With r²SCAN+rVV10, we obtain for cubic Br6K2Te (Fm-3m, No. 225) a theoretical density of 3.80 g/cm3, an E_compound − E_competing phases of 23 meV atom⁻¹ and an energy of cohesion of 2.60 eV per atom.